the reaction Mo(CH3)Cl2* → MoCl2* + CH3* on Mo(110) by harmonic transition-state theory on optB88-vdW//rev-vdW-DF2 (remark: the same calculation in rev-vdW-DF2 missed its lab check on barriers) → log10(kf/s⁻¹) at 200 °C 12.4, log10(kf/s⁻¹) at 300 °C 12.4, log10(kf/s⁻¹) at 400 °C 12.5, log10(k_rev/s⁻¹) at 300 °C, per site at unit coverages 5.5